Computed values

freestanding (110)-oriented tetragonal Hf0.5Zr0.5O2 (P42/nmc) thin film with a thickness of 6 cation layers, indexed on a 3.6 × 3.6 × 5.2 Å cell, Hf and Zr in alternate planes, 1×2 cell, bare, held to its symmetry / one-shot HSE06 on r2SCAN+rVV10 orbitals and geometries (remark: this method missed its lab check; keeps its phase only while its symmetry is held; the k-mesh can miss a band edge) / ionisation energy (from the bulk band edge, mean of both faces): 9.21 eV